Relaxed structures from a DFT study of these cases:
- interstitial Cl in Ta2N (P-31m)
- a neutral N vacancy in Ta2N (P-31m); the lowest of the inequivalent N sites
- Cl trapped at a vacancy of N in Ta2N (P-31m); the lowest of the inequivalent N sites
- a neutral Ta vacancy in Ta2N (P-31m)
- Cl trapped at a vacancy of Ta in Ta2N (P-31m)
- Cl migration by the interstitial mechanism in Ta2N (P-31m); at rest Cl takes a site of N and pushes that atom out

They can include metastable forms, forms that only their symmetry keeps from distorting, and reference structures, such as a clean host or a free molecule. Many lattices were held, and may come from another functional. Learned potentials proposed many of the starting structures, and made any amorphous part.

A supercell (1 Cl, 36 N and 72 Ta atoms), relaxed in r2SCAN:
109
Lattice="-5.2978 9.176 4.9367 5.2978 9.176 -4.9367 -10.5956 0 -4.9367" pbc="T T T"
Ta -6.194 7.641 -8.652
Ta -6.206 10.735 -8.677
Ta -3.643 9.028 -8.487
N -5.306 6.112 -7.398
N -7.944 7.654 -7.401
N -5.371 12.268 -7.37
Ta -7.065 6.119 -6.155
Ta -1.78 9.142 -6.194
Ta -7.051 9.183 -6.154
Ta -4.438 10.734 -6.194
Ta -7.094 12.245 -6.152
Ta -4.433 7.606 -6.112
N -2.649 10.705 -5.035
N -10.587 0.021 -4.929
N -7.933 4.569 -4.928
N -10.578 9.166 -4.943
N -5.267 9.182 -4.934
N -0.021 9.2 -4.934
N -2.66 13.734 -4.934
N -7.957 13.757 -4.939
Cl -7.949 1.531 -4.782
Ta -11.46 10.701 -3.76
Ta -3.489 3.086 -3.701
Ta -11.526 4.612 -3.701
Ta -6.143 4.594 -3.74
Ta -0.879 4.591 -3.721
Ta -8.828 6.131 -3.716
Ta -3.519 6.123 -3.719
Ta 1.76 6.13 -3.726
Ta -11.46 7.637 -3.731
Ta -6.165 7.646 -3.706
Ta -0.887 7.648 -3.729
Ta -8.816 9.175 -3.726
Ta -3.52 9.188 -3.691
Ta 1.758 9.19 -3.706
Ta -6.178 10.707 -3.729
Ta -0.9 10.71 -3.691
Ta -8.829 12.229 -3.721
Ta -3.528 12.218 -3.691
Ta 1.754 12.243 -3.719
Ta -6.183 13.749 -3.719
Ta -11.48 13.784 -3.731
Ta -0.883 13.76 -3.729
Ta -8.828 15.241 -3.701
Ta -3.54 15.28 -3.706
Ta -6.195 16.786 -3.74
Ta -5.999 1.506 -3.551
Ta -8.903 3.23 -3.549
N -2.641 1.525 -2.461
N -10.597 6.126 -2.461
N -5.299 6.114 -2.47
N 0.007 6.117 -2.469
N -7.942 7.64 -2.464
N -2.657 7.653 -2.466
N -7.951 10.699 -2.469
N 2.651 10.706 -2.47
N -10.579 12.236 -2.498
N -5.289 12.238 -2.466
N -0.002 12.225 -2.466
N -5.3 15.295 -2.47
N -2.658 16.821 -2.464
N -5.234 3.103 -2.434
N -2.649 10.705 -2.378
N -7.94 16.743 -2.433
Ta -12.269 9.122 -1.355
Ta -12.361 12.343 -1.355
Ta -7.028 3.064 -1.258
Ta -4.372 1.534 -1.175
Ta -1.761 3.074 -1.212
Ta -9.74 4.624 -1.175
Ta -4.392 4.608 -1.215
Ta 0.855 4.584 -1.196
Ta -12.378 6.115 -1.212
Ta -7.065 6.103 -1.217
Ta -1.77 6.122 -1.227
Ta -9.712 7.646 -1.218
Ta -4.427 7.644 -1.22
Ta 0.885 7.644 -1.227
Ta -7.068 9.175 -1.227
Ta -1.762 9.163 -1.196
Ta -9.701 10.731 -1.196
Ta -4.429 10.708 -1.196
Ta 0.891 10.696 -1.22
Ta -7.058 12.235 -1.227
Ta -1.757 12.245 -1.196
Ta -9.703 13.751 -1.212
Ta -4.412 13.775 -1.22
Ta 0.88 13.758 -1.227
Ta -7.058 15.263 -1.215
Ta -1.765 15.296 -1.227
Ta -4.428 16.83 -1.217
N -2.65 4.6 -0.002
N -10.62 9.173 0.008
N -5.316 9.166 -0.006
N -7.936 13.758 -0.002
N -2.649 13.784 -0.006
Ta -3.538 6.119 1.216
Ta -6.189 7.635 1.211
Ta -8.82 9.168 1.221
Ta -3.546 9.161 1.177
Ta -6.199 10.694 1.205
Ta -3.538 12.254 1.177
N -2.657 7.631 2.439
N -2.65 10.705 2.364
N -5.308 12.249 2.439
N -5.302 6.123 2.467
Ta -4.51 10.651 3.58
Ta -4.399 7.623 3.741
Ta -7.066 9.174 3.719
